* Si0.5Ge0.5(100) with OH on each dimer's Si and H on its Ge, on alternate sides of the row, reaction Ge-H* + MoOCl4 → Ge-(MoOCl4·H)*, 1.22 nm² cell, gas at 10 Pa: transition-state theory on r2SCAN+rVV10 (remark: this method missed its lab check on sticking probabilities; an electron probably moves on adsorption; one random arrangement of the alloy; with estimated vibrations) log10 of the prefactor of the reaction from the adsorbed state in s⁻¹ (250 °C) 11.6, log10 of the rate constant of the reaction from the adsorbed state in s⁻¹ (250 °C) -0.5
* amorphous SiO2 with 4.1 OH per 100 Å² of surface, reaction O-H* + Ru(acac)3 → O-Ru(acac)2* + Hacac (Ru(acac)3 = tris(acetylacetonato)ruthenium) at a full inhibitor layer of bis(dimethylamino)dimethylsilane (bound by SiMe2(NMe2)2 + H* → SiC4H12N* + C2H7N; 2.1 per nm²), less one molecule per cell,, 1.45 nm² cell, gas at 10 Pa: transition-state theory on HSE06-D3(BJ)//r2SCAN+rVV10 (remark: not checked against measurements; one patch of a glass that a learned potential made; the reference layer relaxed to a lower form; the slab has a lower form; with estimated vibrations) log10 of the net rate per site in s⁻¹, ignoring competing reactions (150 °C) -5.7
* ZnO(0001) (wurtzite, hydroxylated, bridging OH 5.6/nm²), reaction [C4H9S]* + Ru(EtCp)2 → EtCp* + [C4H9S]Ru(EtCp) (Ru(EtCp)2 = bis(ethylcyclopentadienyl)ruthenium) at a full inhibitor layer of butanethiol (bound by BuSH + OH* → C4H9S* + H2O; 5.5 per nm²), 1.44 nm² cell: r2SCAN+rVV10 (remark: not checked against measurements; from a constrained structure, not a true saddle; the polar slab has an unscreened field) transition-state energy (relative to the separated reactants) 8.06 eV, activation barrier (from the adsorbed state) 8.55 eV
* a-HfO2 (6.7 OH nm⁻²) with adsorbed Mo(CO)5 formed from Mo(CO)6 by release of CO, reaction Mo(CO)5* + H2 → Mo(CO)4(H2)* + CO, 1.19 nm² cell: optB88-vdW//r2SCAN+rVV10 (remark: not checked against measurements; one patch of a glass that a learned potential made) reaction energy (from the separated reactants to the adsorbed products) 0.70 eV, reaction energy (from the separated reactants to the separated products) 1.12 eV, desorption energy of the gaseous product 0.43 eV